{"compound": "Mg₂CdTeSe₂", "space_group": "No. 9", "method": "r²SCAN+rVV10", "bulk elastic modulus [GPa]": 47}
{"compound": "SrMnSb₂", "space_group": "No. 129", "method": "r²SCAN+rVV10", "Wulff shape elongation": 1, "flatness of the Wulff construction": 1.07, "weighted surface energy γ̄ (Wulff shape) [J m-2]": 0.67, "energy of formation for a particle 5 nanometres in size [eV/atom]": -0.603, "proportion of the equilibrium crystal habit covered by {001} faces [%]": 0.0}
{"compound": "HoRhZn", "space_group": "No. 62", "method": "r2SCAN", "volume [A^3/atom]": 18.3}
{"compound": "Zr₅Ge₂Sb₂", "space_group": "No. 64", "method": "r²SCAN+rVV10", "enthalpy of formation [eV/atom]": -0.92}